Simulation summary

amorphous Si3N4 with surface densities of 4.3 NH2 and 4.3 NH per nm², tricarbonyl(trimethylenemethane)ruthenium adsorbed on a full inhibitor layer of HCOOH (bound by HCOOH + NH2* → CHO2* + NH3; 4.3 per nm²), less one molecule per cell,, lateral cell area 1.16 nm², under 10 Pa of gas by transition-state theory on optB88-vdW//r²SCAN+rVV10 (remark: not checked against measurements; one patch of a glass that a learned potential made; the slab has a lower form; with estimated vibrations) → log₁₀ of the equilibrium fractional surface coverage of the undissociated molecule at 250 °C, reactions excluded -6.9
amorphous SiO2 with 4.1 OH per nm², bis(ethylcyclopentadienyl)ruthenium adsorbed on a full inhibitor layer of (diethylamino)trimethylsilane (bound by SiMe3(NEt2) + H* → SiC3H9* + C4H11N; 2.8 per nm²), less one molecule per cell,, 1.45 nm² cell, gas at 10 Pa by transition-state theory on rev-vdW-DF2//r²SCAN+rVV10 (remark: not checked against measurements; one patch of a glass that a learned potential made; the slab has a lower form; with estimated vibrations) → log₁₀ of the equilibrium fractional surface coverage of the undissociated molecule at 250 °C, reactions excluded -8.0
bare Ru(0001) slab, (cyclopentadienyl)tris(dimethylamido)hafnium adsorbed on a full inhibitor layer of C6H6 (bound by C6H6 → C6H6*; 2.5 per nm²), less one molecule per cell,, lateral cell area 1.57 nm², under 10 Pa of gas by transition-state theory on optB88-vdW//r²SCAN+rVV10 (remark: not checked against measurements; with estimated vibrations) → log₁₀ of the equilibrium fractional surface coverage of the undissociated molecule at 250 °C, reactions excluded -5.0
amorphous Al2O3 with 7.2 OH/nm², bis(ethylbenzene)molybdenum adsorbed on a full inhibitor layer of ethanol (bound by EtOH + OH* → C2H5O* + H2O; 5.4 per nm²), lateral cell area 1.11 nm², under 10 Pa of gas by transition-state theory on r²SCAN+rVV10 (remark: not checked against measurements; crowded by its periodic images; one patch of a glass that a learned potential made; the slab has a lower form; with estimated vibrations) → log₁₀ of the equilibrium fractional surface coverage of the undissociated molecule at 250 °C, reactions excluded -8.5
bare W(110) slab, TaCl5 adsorbed on a full inhibitor layer of butanethiol (bound by BuSH → C4H9* + S* + ½ H2; 2.7 per nm²), lateral cell area 1.48 nm², under 10 Pa of gas by transition-state theory on rev-vdW-DF2//r²SCAN+rVV10 (remark: not checked against measurements; it binds more strongly between the inhibitors; rates may be too high at low temperature; with estimated vibrations) → log₁₀ of the equilibrium fractional surface coverage of the undissociated molecule at 400 °C, reactions excluded -8.1